Calculated properties

r²SCAN+rVV10//rev-vdW-DF2 predicts that the reaction AlH(iPr-amd)* → AlH* + iPr-amd* on Al-terminated NiAl(100) (iPr-amd: N,N'-diisopropylacetamidinate) (remark: this method puts whole depositions too far uphill) has a reaction energy with each species adsorbed separately of -0.32 eV.
PBE0-D3(BJ) on r²SCAN+rVV10 geometries gives the reaction Ge-Ge + H2O → Ge-OH + H-Ge of one molecule with one Ge-Ge bond in GeSe (amorphous) (minimum over the sampled bonds of this type) (remark: the same calculation in r2SCAN+rVV10 missed its lab check on reaction energies; a learned potential made the glass) an overall reaction energy from the free gas molecule and guest-free glass to the product (negative if downhill) of 0.24 eV.
rev-vdW-DF2//r²SCAN+rVV10 gives the etch step (*Si)Si(OH)3 + OH(g) → *Si• + Si(OH)4(g) (OH• breaking the last Si-Si back bond; once the site has reacted with 2 H2O) on Si(110) with one H on each top Si atom (A = 1.25 nm² per surface cell) (remark: not checked against measurements) a ΔE (separated reactants → separated products) of -4.46 eV.
r²SCAN+rVV10//rev-vdW-DF2 gives the surface reaction BHN(C(CH₃)(NCH₃))(CH₃)(ads) → BN(C(CH₃)(NCH₃))(CH₃)(ads) + H(ads) on Ru(10-11) (remark: not checked against measurements) a reaction energy with each species adsorbed separately of -0.51 eV.
rev-vdW-DF2 on r²SCAN+rVV10 geometries predicts that the reaction Ti-O + CH3OH → Ti-OCH3 + H-O of one molecule with one Ti-O bond in TiO₂ (amorphous) (single typical site: bond length 1.95 Å, Ti under attack with 6 O neighbors, departing O with 3 Ti neighbors and angles to the bond of 107° and 135°) (remark: the same calculation in r2SCAN+rVV10 missed its lab check on reaction energies; a learned potential made the glass; other bonds change too; the search is unsure in glasses with a metal; the attacked bond doesn't fully break) has an overall reaction energy from the free gas molecule and guest-free glass to the product (negative if downhill) of 2.73 eV.
RPBE//r²SCAN+rVV10 predicts that the etch step (*Ge)GeCl3 → *GeCl + GeCl2(g) (GeCl2 leaving) on H-terminated Ge(111) (one H per surface Ge atom) (1.25 nm² slab model) (remark: not checked against measurements) has a ΔE (adsorbed products, before desorption) of 0.24 eV.
rev-vdW-DF2 gives the dissociation of adsorbed H₂O into adsorbed OH and H on CH₂CHCHCH₂-precovered Mo(110) (1.8 CH₂CHCHCH₂ per nm²) (lateral cell area: 1.12 nm²) (remark: not checked against measurements; the layer has a lower arrangement that the search missed) a reaction energy with each species adsorbed separately of -1.54 eV.
optB88-vdW//rev-vdW-DF2 gives the reaction CH3CH(CH3)CH3* → CH3CH(CH2)CH3* + H* on Al-terminated γ-TiAl(110) precovered with 4.4 Al(CH3) per nm² (lateral cell area: 1.37 nm²) (remark: not checked against measurements) a reaction energy with each species adsorbed separately of 0.85 eV.
r²SCAN+rVV10//rev-vdW-DF2 gives the reaction H₂O* + F* → HF* + OH* on the Ir(100) surface (remark: not checked against measurements) a reaction energy with each species adsorbed separately of 0.14 eV.
optB88-vdW//rev-vdW-DF2 gives the elementary step Al(C2H5)2(Cp)* -> Al(C₂H₅)₂* + (Cp)* on the Al/Ru-terminated RuAl(110) slab (remark: this method puts whole depositions too far uphill; an adsorbate's ring lies on the surface, and has nearly left its metal) a reaction energy with each species adsorbed separately of -0.22 eV.
r²SCAN+rVV10//rev-vdW-DF2 predicts that SiHOC(CH₃)(CHC(CH₃)(O))(ads) → acac(ads) + SiH(ads) on CoSi₂(110) (Co/Si-terminated) (acac: acetylacetonate) (remark: not checked against measurements) has a reaction energy with each species adsorbed separately of -0.33 eV.
r²SCAN+rVV10//rev-vdW-DF2 gives the reaction CCHCHC* → CHCHC* + C* on Al-terminated Ni2Al3(10-11) (remark: not checked against measurements) a reaction energy with each species adsorbed separately of -0.46 eV.
optB88-vdW//rev-vdW-DF2 predicts that the reaction C2H2* → 2 CH* on Sc/Si-terminated ScSi(010) (axes c < a < b) (remark: not checked against measurements) has a reaction energy with each species adsorbed separately of 0.20 eV.
ωB97M-V//r²SCAN+rVV10 with a CCSD(T) cluster correction gives the reaction O-V(NMe2)3* → O-V(NMe2)(NMeCH2)* + HNMe2 (hydrogen transfer between ligands; following O-H* + V(NMe2)4 → O-V(NMe2)3* + HNMe2; the grafted V is bonded to one O of the surface) on hydroxylated (101) surface of α-cristobalite SiO₂, 4.9 OH nm⁻², all single silanols (lateral cell area of 1.63 nm²) (remark: not checked against measurements; the initial surface has a lower form; the reference surface isn't in its lowest form) an energy change of reaction, final state = separated products of 1.35 eV and a ΔE(ads. products), pre-desorption reaction energy of 0.37 eV.
RPBE//rev-vdW-DF2 gives the surface reaction Al(CH₃)₂* + CuI* → Al(CH₃)₂I* + Cu* on an Al/Cu-terminated η2-CuAl(001) slab in the b < c < a axis setting (remark: this method puts whole depositions too far uphill) a reaction energy with each species adsorbed separately of 0.27 eV.
rev-vdW-DF2 gives the reaction Cu(iPr-amd)* + H* → Cu* + HiPr-amd* on Al/Cu-terminated θ-CuAl2(101) (HiPr-amd: N,N'-diisopropylacetamidine, iPr-amd: N,N'-diisopropylacetamidinate) (remark: this method puts whole depositions too far uphill) a reaction energy with each species adsorbed separately of 0.39 eV.
r²SCAN+rVV10//rev-vdW-DF2 predicts that SiH₄* → SiH₃* + H* on Si-terminated RhSi(011) (MnP type, b < a < c) with 8.8 Cl nm⁻² preadsorbed (lateral cell area: 1.58 nm²) (remark: not checked against measurements) has a reaction energy with each species adsorbed separately of -1.26 eV.
HSE06-D3(BJ)//r²SCAN+rVV10 with a ωB97M-V cluster correction gives the reaction N-AlEt2* + NH3 + NH3 → N-AlEt(NH2)* + C2H6 + NH3 (co-reactant's ligand exchange; following N-H* + AlEt3 → N-AlEt2* + C2H6; the grafted Al is bonded to one N and two NH2 of the surface) on (0001) surface of β-Si₃N₄ covered with NH₂ (6.0 nm⁻²) and NH (6.0 nm⁻²) (lateral cell size 1.50 nm²) (remark: not checked against measurements) a reaction energy with reactants and products at infinite separation of -0.53 eV, a ΔE (separated reactants → adsorbed products, before desorption) of -1.06 eV and an energy of desorption of both gaseous products of 0.53 eV.
r²SCAN+rVV10//rev-vdW-DF2 predicts that the reaction H2* → 2 H* on Al/Sc-terminated Al3Sc(111) precovered with 8.6 Cl per nm² (1.16 nm² cell) (remark: not checked against measurements) has a reaction energy with each species adsorbed separately of -0.72 eV.
optB88-vdW//rev-vdW-DF2 predicts that the reaction OH* → H* + O* on Al/Rh-terminated RhAl(110) precovered with 5.9 Al(CH3) per nm² (lateral cell area: 1.01 nm²) (remark: not checked against measurements; the surface itself rearranges; an adsorbed state may be short-lived) has a reaction energy with each species adsorbed separately of 1.39 eV.
optB88-vdW//rev-vdW-DF2 gives CH₃CC* → CH₂CC* + H* on Si/Ti-terminated Ti₅Si₃(0001) (remark: not checked against measurements; the program warned about an electronic state) a reaction energy with each species adsorbed separately of -0.19 eV.
r²SCAN on r²SCAN+rVV10 geometries gives the reaction Zn-O + NH3 → Zn-NH2 + H-O of one molecule with one Zn-O bond in InGaZnO₄ (amorphous) (mean value for 3 representative bonds) (remark: the same calculation in r2SCAN+rVV10 missed its lab check on reaction energies; a learned potential made the glass; the search is unsure in glasses with a metal; at some sites the attacked bond doesn't fully break) an overall reaction energy from the free gas molecule and guest-free glass to the product (negative if downhill) of 1.72 eV.
rev-vdW-DF2//r²SCAN+rVV10 predicts that the reaction OH* + AcOH → OAc* + H2O (surface group's replacement) on hydroxylated wurtzite ZnO(0001) with 5.6×10¹⁴ cm⁻² bridging OH groups (lateral cell area of 1.08 nm²) (remark: not checked against measurements; the polar slab has an unscreened field; the product isn't quite the equation's) has an energy of the separated products relative to the separated reactants of -0.83 eV, a reaction energy ΔE, separated reactants → adsorbed products (before desorption) of -1.91 eV and an E_des of the gaseous product of 1.08 eV.
optB88-vdW//rev-vdW-DF2 predicts that the reaction CH3NH2* → CH3* + NH2* on Si-terminated Mo5Si3(110) (remark: not checked against measurements) has a reaction energy with each species adsorbed separately of -1.08 eV.
rev-vdW-DF2 gives the fragmentation of adsorbed SiH₂I₂ into adsorbed SiHI₂ and one hydrogen adatom on the Si-terminated (112) face of tetragonal WSi₂ with silicon predeposited at an areal density of 14.5 atoms/nm² (lateral cell area: 1.24 nm²) (remark: not checked against measurements; the surface itself rearranges; the layer rearranges into a lower form than its reference; an adsorbed state may be short-lived; the search may have missed a lower arrangement of the layer) a reaction energy with each species adsorbed separately of -1.26 eV.
optB88-vdW//rev-vdW-DF2 predicts that the reaction Al(N(CH3)2)2(CH3)* → Al(N(CH3)2)2* + CH3* on Al-terminated D023-ZrAl3(110) (remark: this method puts whole depositions too far uphill) has a reaction energy with each species adsorbed separately of 0.31 eV.
HSE06-D3(BJ)//r²SCAN+rVV10 predicts that the ligand transfer F* + SiCl3(CH3) → Cl* + SiFCl2(CH3), which hands Cl to a top Ga atom (originally bonded to 5 F) on five-coordinate site of GaF₃(01-12) (A = 2.01 nm² per surface cell) (remark: not checked against measurements; the ligand ends on another atom) has a ΔE (separated reactants → separated products) of -0.73 eV and a desorption energy (E_des) of the gas-phase product of 0.52 eV.
optB88-vdW//rev-vdW-DF2 predicts that CCHC(O)O* → CHC* + CO₂* on Pt(111) (remark: not checked against measurements) has a reaction energy with each species adsorbed separately of 0.19 eV.
r²SCAN on r²SCAN+rVV10 geometries predicts that the reaction B-C + CH3OH → B-OCH3 + H-C of one molecule with one B-C bond in amorphous SiBCN network in which 8% of the atoms are hydrogen (simulation cell Si₂₈B₂₄N₅₄C₈H₁₀) (minimum over the sampled bonds of this type) (remark: the same calculation in r2SCAN+rVV10 missed its lab check on reaction energies; the glass is a bond-switching model; this glass's gap and easiest reactions may be those of defects; the attacked bond doesn't fully break) has an overall reaction energy from the free gas molecule and guest-free glass to the product (negative if downhill) of -1.82 eV.
rev-vdW-DF2 gives the reaction Si2H6* → 2 SiH3* on Si-terminated NbSi2(10-12) precovered with 5.2 I per nm² (1.53 nm² cell) (remark: not checked against measurements; the surface itself rearranges; an adsorbed state may be short-lived; the layer rearranges into a higher form than its reference, and a lower one may exist) a reaction energy with each species adsorbed separately of -1.00 eV.
rev-vdW-DF2//r²SCAN+rVV10 gives the ligand transfer F* + SiFCl3 → Cl* + SiF2Cl2, which hands Cl to a top Al atom (originally bonded to 3 O and 3 F) on fluorinated α-Al2O3(0001), with 15.3 F per nm² (1.37 nm² cell) (remark: not checked against measurements; a surface atom is also pulled from its site; the product has a lower form) a ΔE (separated reactants → separated products) of 2.42 eV and a desorption energy (E_des) of the gas-phase product of 0.65 eV.
r²SCAN+rVV10 predicts that the etch step (*F)(*PH)GaF2 → the surface without it + GaF3(g) (GaF3 leaving; once the site has reacted with 3 HF) on pristine GaP(110) surface (A = 1.25 nm² per surface cell) (remark: not checked against measurements) has a reaction energy with the separated products as the final state of 2.21 eV and a desorption energy (E_des) of the gas-phase product of 2.15 eV.